Calculations on YNiSn3 (space group I4mm) with r2SCAN yield a mean Bader basin volume (Y) of 18.8 Å³, a mean Bader basin volume (Ni) of 16.4 Å³ and a mean Bader basin volume (Sn) of 27.2 Å³.
Calculations on hexagonal Zr3Ru3Ge2B (space group P-62m) with r2SCAN yield a mean Bader basin volume (Zr) of 12.9 Å³, a mean Bader basin volume (Ru) of 17.8 Å³, a mean Bader basin volume (Ge) of 18.6 Å³ and a mean Bader basin volume (B) of 9.2 Å³.
Calculations on orthorhombic CsCaHfF7 (space group Cmcm) with r2SCAN yield a mean Bader basin volume (Cs) of 34.8 Å³, a mean Bader basin volume (Ca) of 11.5 Å³, a mean Bader basin volume (Hf) of 9.4 Å³ and a mean Bader basin volume (F) of 15.8 Å³.
With r²SCAN+rVV10, we obtain for monoclinic K6Br5Cl (space group C2/m) a mean Bader basin volume (K) of 21.8 Å³, a mean Bader basin volume (Br) of 47.5 Å³ and a mean Bader basin volume (Cl) of 41.4 Å³.
With r²SCAN+rVV10, we obtain for LiYNpS4 (space group Imma) a mean Bader basin volume (Li) of 4.2 Å³, a mean Bader basin volume (Y) of 14.3 Å³, a mean Bader basin volume (Np) of 19.0 Å³ and a mean Bader basin volume (S) of 34.0 Å³.
Calculations on monoclinic Ag2RuF6 (space group C2/m) with r2SCAN yield a mean Bader basin volume (Ag) of 18.6 Å³, a mean Bader basin volume (Ru) of 10.7 Å³ and a mean Bader basin volume (F) of 14.1 Å³.
With r2SCAN, we obtain for orthorhombic HfPd6Ge (space group Cmmm) a mean Bader basin volume (Hf) of 12.2 Å³, a mean Bader basin volume (Pd) of 16.1 Å³ and a mean Bader basin volume (Ge) of 13.9 Å³.
Calculations on monoclinic Cs2PbCd2Te4 (space group C2/m) with r²SCAN+rVV10 yield a mean Bader basin volume (Cs) of 40.2 Å³, a mean Bader basin volume (Pb) of 27.3 Å³, a mean Bader basin volume (Cd) of 22.9 Å³ and a mean Bader basin volume (Te) of 47.0 Å³.